As measured, ScVO4 (I41/amd) has a density of 3600 kg/m³. DFT (r2SCAN) gives ScVO<sub>4</sub> (space group Cmcm) a calculated density of 3.379 g/cm^3, a mean nearest-neighbour distance of 1.772 Å, a cell parameter a of 5.696 Å, a b lattice parameter of 8.438 Å, a lattice constant c of 6.539 Å and a min. NN distance for V of 1.668 Å.
hybrid DFT (HSE06) predicts that Mg4HgSe2Te3 (space group Imm2) has a calculated density of 4.505 g/cm^3, a mean nearest-neighbour distance of 2.700 Å, a cell parameter a of 4.472 Å, a b lattice parameter of 4.473 Å, a lattice constant c of 30.90 Å and an average distance from the Hg site to its 4 nearest neighbors of 2.819 Å.
DFT (r2SCAN) predicts that HfZr<sub>2</sub>MoN<sub>4</sub> (space group Pmmm) has a calculated density of 9.263 g/cm^3, a mean nearest-neighbour distance of 2.214 Å, a cell parameter a of 3.183 Å, a b lattice parameter of 4.529 Å, a lattice constant c of 6.379 Å and an average distance from the Mo site to its 6 nearest neighbors of 2.294 Å.
As measured, Ag2Te (III, hessite, monoclinic, P21/c) has a density of 8.405 g/cm³ (298 K, natural mineral). DFT (r2SCAN) gives Ag<sub>2</sub>Te (space group Cmcm) a calculated density of 7.113 g/cm^3, a mean nearest-neighbour distance of 2.711 Å, a b lattice parameter of 8.574 Å, a lattice constant c of 7.947 Å and an average distance from the Te site to its 5 nearest neighbors of 2.743 Å.
Experimentally, Na0.5Bi0.5TiO3 (alloy, rhombohedral perovskite, R3c) has a density of 6.01 g/cm³ (ceramic, X-ray density, powder XRD Rietveld). hybrid DFT (HSE06) gives NaBiTi<sub>2</sub>O<sub>6</sub> (space group Pmm2) a calculated density of 5.504 g/cm^3, a mean nearest-neighbour distance of 1.943 Å, a cell parameter a of 3.764 Å, a b lattice parameter of 7.574 Å, a lattice constant c of 4.484 Å and an average distance from the Na site to its 4 nearest neighbors of 2.488 Å.
DFT (r2SCAN) predicts that PbZn3S4 (space group I-42m) has a calculated density of 4.839 g/cm^3, a mean nearest-neighbour distance of 2.407 Å, a cell parameter a of 5.750 Å, a lattice constant c of 11.03 Å and a mean separation ⟨d⟩ between zinc and its 4 closest neighbors of 2.365 Å.
DFT (r2SCAN) predicts that MgRuSn (space group Pmmm) has a calculated density of 6.630 g/cm^3, a mean nearest-neighbour distance of 2.694 Å, a cell parameter a of 3.040 Å, a b lattice parameter of 4.370 Å, a lattice constant c of 4.600 Å and an average distance from the Sn site to its 4 nearest neighbors of 2.662 Å.
DFT (r2SCAN) gives Mo<sub>3</sub>RhAl<sub>4</sub> (space group Cmmm) a calculated density of 7.044 g/cm^3, a mean nearest-neighbour distance of 2.606 Å, a cell parameter a of 6.730 Å, a b lattice parameter of 8.275 Å, a lattice constant c of 4.221 Å and an average distance from the Mo site to its 8 nearest neighbors of 2.706 Å.